Crystal	Space group	Theory	Result
Ti2MgO4(001)	Cmcm	DFT (PBEsol)	work function φ 2.99 eV
TiScLiO4	P4_122	r2SCAN meta-GGA	theoretical density 3.54 g/cm^3; E_compound − E_competing phases 46 meV/atom; atomization energy per atom 6.37 eV per atom
IrCaSi	P4/nmm	DFT (PBEsol)	calculated E_gap 0.00 eV
ZnCdCu15B15S32	P1	B3LYP	cell volume per atom 15.3 Å³ per atom